the elementary step MoOCl4* + B* ⟶ MoOCl3* + BCl* on B-precovered Mo(110) at 23.2 B per nm² (periodic surface cell of 1.12 square nanometres) was studied in rev-vdW-DF2 (remark: this method missed its lab check on clean surfaces' barriers; the barrier may be too high, as the path starts above the reactants' lowest state; DFT didn't follow the whole path), where its activation energy of the reverse reaction from the separately adsorbed products equals 2.79 eV. Within r²SCAN+rVV10//rev-vdW-DF2, the reaction SiH4* → SiH3* + H* on Ru(0001) precovered with 2.5 acac per nm² (1.59 nm² cell, acac: acetylacetonate) (remark: the same calculation in rev-vdW-DF2 missed its lab check on clean surfaces' barriers) is found to have an activation energy of the reverse reaction from the separately adsorbed products of 0.44 eV and a saddle-point energy with respect to the gaseous reactant of -2.71 eV.